DFT results

Task: estimate the hybrid DFT (HSE06) result for nitrogen incorporated on the oxygen sublattice (NO) (site 2 of 4) in JBW zeolite SiO$_2$ (1 in 24).
Answer: ΔE$_{sub}$ 5.40 eV

Q: What does PET-OMat-S (machine-learned potential) give for palladium incorporated on the antimony sublattice (PdSb) in SnSb$_2$Te$_4$ in R$\bar{3}$m, No. 166 (1 in 8) (remark: doubtful: it includes the strain energy of another functional's geometry)?
A: The ΔE$_{sub}$ is 0.29 eV.

Task: estimate the r2SCAN+rVV10 result for Cu substituting for Mg in Rb2MgZn2Se4 in C2/m (1 in 4) (remark: doubtful: it includes the strain energy of another functional's geometry).
Answer: ΔE$_{sub}$ 3.03 eV

Task: estimate the SCAN result for bromine incorporated on the tellurium sublattice (BrTe) in ordered GeSe$_{0.5}$Te$_{0.5}$ in R3m, No. 160 (1 in 7) (remark: doubtful: it includes the strain energy of another functional's geometry).
Answer: ΔE$_{sub}$ 0.23 eV